Simulation summary

compound	case	theory	Bader charge of C (ground state) [e]	Bader charge of C (with the core hole, counting its charge) [e]	adsorbate's gain of Bader electrons with the core hole (which overstates the charge transfer)
α-cristobalite SiO2(101) with 4.9 single silanols per nm²	C atom (in a molecule with no bond to the surface; bonded to H and 2 C; one of 2 alike) of intact adsorbed pyrrole, coverage 0.61 per nm²	r2SCAN on r2SCAN+rVV10 geometries	-0.03	-1.23	0.07